First-principles data

At the OFR2 level, L1₂-ordered AgPt₃ shows a mean Fermi speed of 4.315 10⁵ m/s.
At the HSEsol level, CsGe₂LaO₆ (space group P4/mmm, tetragonal) shows a theoretical direct band gap of 1.049 eV.
According to DFT (r2SCAN), Zr4FeIr3 (space group I4/mmm) has a polycrystalline shear wave velocity of 2.042 km/s and a Debye temperature from elastic constants of 263.7 K.
According to PET-OMat-S (machine-learned potential), AgGa₂PSe₂ (space group I4̄m2, tetragonal) has a second-order elastic constant C44 of 28.34 GPa, an isotropic Poisson ratio (VRH) of 0.312, a longitudinal wave velocity of the polycrystalline aggregate of 4.204 km/s, a polycrystalline shear wave velocity of 2.199 km/s and a Debye temperature from elastic constants of 253.5 K.
At the DFT (r2SCAN) level, Ba₂BiHfO₆ (space group P1̄, triclinic) shows a distance from O to its farthest first-shell neighbor of 2.233 Å.
At the DFT (r2SCAN) level, CoTa₂ (space group I4/mcm, tetragonal) (-3% [110] uniaxial strain) (remark: doubtful: the average over energy may be far from the value at the Fermi level itself, and can even change the other way) shows a N(E) within ~0.2 eV of E_F of 0.810 states/eV per atom.
At the DFT (r2SCAN) level, AlMg₂Pd (space group P4/mmm, tetragonal) (-1.2% [100] uniaxial strain) shows a volume of 17 A^3/atom.
At the N12 level, Ge₂Se₅Sn₄Te (space group P3m1, trigonal) shows a theoretical electronic band gap of 0.3 eV.
According to hybrid DFT (HSE06), ordered Sr₀.₅Ca₀.₅O (space group R3̄m, rhombohedral) (ε_biax = +2% in the (0001) plane) has a (0001) out-of-plane strain of -1.107 %.
According to vdW-DF2, BaGe₂Mn₂ (space group I4/mmm, tetragonal) (NM calculation) has a volume of 22 A^3/atom.
According to vdW-DF-C09, Co₂MnNi₅ (space group Cmmm, orthorhombic) (remark: doubtful: it includes the strain energy of another functional's geometry) has a ΔH_f of 0.0 eV atom⁻¹.
According to DFT (r2SCAN), NbPt₁₀Ti (space group C2/m, monoclinic) has a mean Nb-site bond distance (CN = 12) of 2.769 Å.
At the DFT (r2SCAN) level, SbSe₃Te (space group P2₁/m, monoclinic) (pressure: 4.5 GPa) shows a volume of 26 A^3/atom.
According to DFT (r2SCAN), ordered Ga₀.₂In₀.₈P₀.₄As₀.₆ (space group R3m, rhombohedral) has a volume of 26 A^3/atom.
According to WC, AgO₆PdPt₂ (space group Cmmm, orthorhombic) (ε_biax = +2.4% in the (001) plane) has a N(E) within ~0.2 eV of E_F of 0.393 states/eV per atom.
According to B1WC, molybdenum(VI) fluoride (space group P3̄1m, trigonal) has a theoretical direct band gap of 5.690 eV.
According to DFT-PBEsol, PbHg2STe2 (space group Imm2) has a ΔH_f of -0.1 eV atom⁻¹.
According to DFT (r2SCAN), ordered Cd₀.₂Mg₀.₈S₀.₆Te₀.₄ (space group Imm2, orthorhombic) has a reciprocal of the direction-averaged inverse hole effective mass of 0.603 m_0.
At the DFT-PBEsol level, RuPtGe2Si2 (space group R-3m) shows a N(E) within ~0.2 eV of E_F of 0.430 states/eV per atom.
At the DFT (LDA) level, CaFeNiSi₂ (space group F222, orthorhombic) (remark: doubtful: it includes the strain energy of another functional's geometry) shows a ΔE relative to the I4̄m2 configuration of -3.724 meV per atom.
According to OFR2, Sn₂Ta (space group P6₄22, hexagonal) has a N(E) within ~0.2 eV of E_F of 0.494 states/eV per atom and a ΔE relative to Fddd of 123.2 meV per atom.
According to MACE-MPA-0 (machine-learned potential), TaTe₄W (space group Cmm2, orthorhombic) (remark: doubtful: it includes the strain energy of another functional's geometry) has a ΔH_f of -0.2 eV atom⁻¹.
At the DD-RSH-CAM level, LaAlAs2O6 (space group R-3) shows a theoretical electronic band gap of 5.1 eV.
At the DFT (r2SCAN) level, InKO₂ (space group R3̄m, rhombohedral) (remark: doubtful: the cell is unstable against strain in DFT) shows a second-order elastic constant C11 of 150.6 GPa, a second-order elastic constant C12 of 54.36 GPa, a second-order elastic constant C13 of 31.00 GPa, a second-order elastic constant C33 of 266.6 GPa and a second-order elastic constant C44 of -40.71 GPa.
According to DFT-PBEsol, AgBi2 (space group P-3m1) (on the lattice of HgBi2) has a N(E) within ~0.2 eV of E_F of 0.621 states/eV per atom.
According to SG4, A15 AlMo₃ (space group Pm3̄n, cubic) (-2% [111] uniaxial strain) has a volume of 15 A^3/atom.
According to LAK, Lu3FeO6 (space group Cmc21) (remark: doubtful: it includes the strain energy of another functional's geometry) has a ΔH_f of -3.4 eV atom⁻¹.
At the PET-OMat-S (machine-learned potential) level, CaAgBi (space group P4/nmm) shows a modulus of rigidity (Hill average) of 15.32 GPa, an aggregate Young's modulus Y (VRH) of 40.60 GPa, a second-order elastic constant C11 of 69.00 GPa, a second-order elastic constant C12 of 13.62 GPa, a second-order elastic constant C13 of 30.67 GPa and a second-order elastic constant C33 of 62.12 GPa.
At the DFT (r2SCAN) level, ZnGaAlS4 (space group I-4) (at 0.5 GPa) shows an electron band mass of 0.29 m_0.
At the SevenNet-0 (machine-learned potential) level, Cd₅SSe₅Zn (space group P3m1, trigonal) shows a volume of 28 A^3/atom.
At the DFT-PBEsol level, La2Pd3CuAl4 (space group P-4m2) shows a volume of 19 A^3/atom.
According to DFT-PBEsol, BaNbF6 (space group Fm-3m) has a volume of 23 A^3/atom.